First-principles data

compound; symmetry; case; theory; result
AlB4N5; I-4m2; at 5 GPa; r²SCAN+D3(BJ)-ATM; calculated smallest direct gap 4.298 eV
Mg4ZnO5; I4/mmm; -; HSE06+BSE; refractive index at 589 nm with excitons 1.896